RPBE run on grain-boundary Ta in fcc Cu (Σ9 asymmetric tilt, planes (111)/(-1-15), axis [1-10]), one solute per 1.00 nm² of boundary area (remark: only its sign in r2SCAN was checked against measurements) finished: Rice-Wang change in the work of separation per solute atom (negative if embrittling) (solute left where the cleavage finds it) = 0.94 eV
transition-state theory with Eckart tunneling on CCSD(T)//ωB97X-D3(BJ) run on the gas-phase protolysis W(OH)2F4 + H2O → W(OH)3F3 + HF (remark: the same calculation in ωB97M-V missed its lab check on rates; its basis overbinds saddles with such heavy atoms, so the barrier is probably too low) finished: log10 of the rate constant in cm³ molecule⁻¹ s⁻¹ (100 °C, high-pressure limit) = -22.1, log10 of the rate constant in cm³ molecule⁻¹ s⁻¹ (200 °C, high-pressure limit) = -20.6, log10 of the rate constant in cm³ molecule⁻¹ s⁻¹ (300 °C, high-pressure limit) = -19.6, log10 of the rate constant in cm³ molecule⁻¹ s⁻¹ (400 °C, high-pressure limit) = -19.0
GGA-PBEsol run on Al (space group Fm-3m), solute Si on the (111) surface, unreconstructed, with the B step (close-packed, with a triangular microfacet), on the vicinal (332) surface with terraces 13.1 Å wide, one Si per 8.5 Å of step, relative to Si in place of a top-layer Al atom in the terrace's middle (remark: not checked against measurements; sensitive to the k-mesh) finished: site energy (in place of a step-edge Al atom) = -0.07 eV, site energy (in place of a top-layer Al atom at the step's foot) = 0.09 eV, site energy (attached to the step as an adatom, with the extra Al atom at the bulk's energy) = -0.25 eV, site energy (as an adatom on the terrace, with the extra Al atom at the bulk's energy) = 0.47 eV
r²SCAN with half a core hole run on amorphous InGaO_x (In/Ga = 1/2), O atom (neighbours Ga at 1.86 Å (which has 4 O), Ga at 1.89 Å (5 O), In at 2.10 Å (5 O); 2.72 Å from the defect) at an O vacancy (charge 0; the missing O was bonded to 2 Ga; nearest metals Ga at 1.6 Å, Ga at 1.7 Å, Ga at 2.6 Å, In at 3.3 Å and In at 3.5 Å), broadened by 1 eV, energy scale aligned to the experimental peak of ZnO (remark: such values missed their lab check; a learned potential made the glass) finished: onset of the O K-edge absorption (where the cross-section reaches 0.25 Mb) = 532.46 eV, centroid of the O K-edge absorption (over 528 to 548 eV) = 539.22 eV, peak energy of the O K-edge absorption (1st of 2 peaks) = 534.9 eV, peak energy of the O K-edge absorption (2nd of 2 peaks) = 546.2 eV
HSE run on a Ga vacancy near the interface of pseudomorphic Al0.5Ga0.5N on GaN(0001), 4.1 Å into the Al0.5Ga0.5N from interface 1, the Ga face, (0001), of GaN against Al0.5Ga0.5N, at a site bonded to 4 N (remark: one site in one model) finished: net spin moment (charge state 0) = 3 μB, shortest distance across the vacancy, N-N (charge state 0) = 3.47 Å, largest Hirshfeld spin of one atom, on N (charge state 0) = 0.63 μB
GGA-PBEsol run on isolated W adatom on Ta(110) with 25% Cr in the top layer (remark: the same calculation in r2SCAN+rVV10 missed its lab check on metal adatoms; the added element's arrangement is assumed) finished: adsorption energy from the free atom (negative if bound) = -7.904 eV
r²SCAN on HSE06 geometries run on orthorhombic HfO2 (space group Pca21, orthorhombic), complex formed by Sc at the Hf position and Si at the Hf position, charge -2, spin 1/2, about C1 symmetry, nucleus: O with 1 Si at 1.69 Å, 1 Sc at 2.13 Å and 1 Hf at 2.17 Å, 1.69 Å from the atom with the most spin (remark: the electron may be partly the host's own; the sign means little, as η is near 1) finished: quadrupole coupling eQVzz/h of ¹⁷O = -2.93 MHz
r²SCAN on HSE06 geometries run on monoclinic ZrO2, complex formed by Ga at the Zr position and Si at the Zr position, charge 0, spin 1/2, about C1 symmetry, nucleus: Si with 4 O at 1.64 to 1.66 Å, part of the defect, 2.88 Å from the atom with the most spin (remark: a lower, rearranged state exists) finished: net spin on the atom (in its Voronoi cell) = -0.005 electrons